Calculated properties

Within LDA, orthorhombic TaVNb2N4 (space group Pmm2) (1 + 1 superlattice) is found to have an average distance between V and its 6 nearest neighbours of 2.123 Å. A sheet of WSSe (two layers, turned 180°, S over a hollow) was studied in HSE06@PBE, where its calculated minimum vertical band gap equals 1.709 eV. A nanosheet of FeBr2 was studied in HSE06, where its net spin moment equals 1.33 μB/atom. Within PBEsol, trigonal Co2PdPtNi2 (space group P3m1) (1 + 1 superlattice) is found to have a density of states N(E) averaged over approximately EF ± 0.4 eV of 1.185 states/eV per atom, a spin polarization ratio near the Fermi energy of -64.76 % and a largest local spin magnetic moment μ_spin of 1.867 μB. Pb2Sn2TeSSe2 (space group P4/mmm) (2 + 2 superlattice) was studied in r²SCAN+rVV10 (remark: doubtful: it includes the strain energy of another functional's geometry), where its E_f equals -0.49 eV per atom. CaBrCl (space group F-43m) (1 + 1 superlattice) was studied in r²SCAN, where its calculated VBM–CBM gap equals 4.87 eV. A nanosheet of TiSeTe (two layers, parallel, Se over Ti) was studied in PBE+D3(BJ) (remark: doubtful), where its work function equals 4.74 eV. Within revPBE+D3(BJ), monoclinic ordered Mg0.5Cd0.5O (space group Cm) (remark: doubtful: it includes the strain energy of another functional's geometry) is found to have an E_f of -1.76 eV per atom.